Simulation summary

formula, space group, method, remark, result
Ag2 Cu1 P1 Se4, "I-4, No. 82", r2SCAN, has imaginary modes, high-frequency relative permittivity 10.2; n 3.19; n_max − n_min 0.034; sub-bandgap reflectance 0.274; αe 33.6 Å³ per formula unit; highest polar LO phonon frequency 376 cm^-1
NaGaO2, R-3m, r2SCAN, -, highest phonon frequency ω_max 632 cm^-1; maximum longitudinal phonon frequency at the Gamma point 631 cm^-1; DOS-weighted average phonon frequency ωav 341 cm^-1; Debye temperature ΘD based on the mean phonon frequency ⟨ω⟩ 654 K; largest phonon band gap 0 cm^-1; phonon zero-point energy EZP 63.4 meV atom⁻¹